Simulation summary

Sr3Ag2Fe2O5S2 in I4/mmm, neutral O vacancy (site 2 of 2), 28-atom cell; PBEsol (remark: not the ground state); mean density of states in a window of roughly ±0.4 eV centred on E$_F$ 0.338 states/eV per atom; DOS spin polarization near E$_F$ -47.50 %; cell spin magnetic moment 14.08 Bohr magnetons; largest single-site spin moment (m$_{max}$) 2.917 Bohr magnetons
Ge1 Hf1 Pd1 in P6$_3$mc, no. 186, As atom occupying a Ge lattice site (As$_{Ge}$), substitution level 1/12; BEEF-vdW; mean density of states in a window of roughly ±0.4 eV centred on E$_F$ 0.306 states/eV per atom
Br6 Ca2 Mn1, two-dimensional structure; r2SCAN; CBM depth below vacuum 3.7 eV
Mg5Ni in P-62m; vdW-DF; mean density of states in a window of roughly ±0.4 eV centred on E$_F$ 0.435 states/eV per atom
Ni1 O4 V1 in C2/m, no. 12, (110) face, 10.5 Å thick film; PBEsol; mean density of states in a window of roughly ±0.2 eV centred on E$_F$ 0.271 states/eV per atom; DOS spin polarization near E$_F$ 83.54 %; largest single-site spin moment (m$_{max}$) 0.667 Bohr magnetons
Al1 Au5 in P-62m, no. 189, neutral H in an interstitial position (H$_{i}$), cell size N$_{atoms}$ = 36; LDA; mean density of states in a window of roughly ±0.4 eV centred on E$_F$ 0.279 states/eV per atom
Al1 Ca1 Zn3 in I4mm, no. 107; HSE06; mean density of states in a window of roughly ±0.2 eV centred on E$_F$ 0.348 states/eV per atom
Hg1 S2 Sn1 in P-1, no. 2, (001) face, 9.2 Å thick film; PBEsol; computed minimum direct band gap 0.756 eV
Bi2 O9 Si3 in P6$_3$/m, no. 176, Ge atom occupying an O lattice site (Ge$_{O}$) (next to 2 Si), substitution level 1/18; PBEsol; unit-cell edge length a 6.805 angstrom; length of lattice vector c 10.00 angstrom; volume change per atom 7.003 %
B1 Pd4 Pt2 Y2 in I4/mmm, no. 139, Ti atom occupying an Y lattice site (Ti$_{Y}$), 25% Ti doping; LDA; mean density of states in a window of roughly ±0.4 eV centred on E$_F$ 0.636 states/eV per atom; DOS spin polarization near E$_F$ 18.97 %; cell spin magnetic moment 0.896 Bohr magnetons; largest single-site spin moment (m$_{max}$) 0.502 Bohr magnetons
Br8 I4 K1 Rb3 Te2 in Pm, no. 6; HSE06; average volume per atom 41 A^3/atom
NaSe in P63/mmc, (11-20) surface, 11.6 Å film; PBEsol; ionization potential 4.2 eV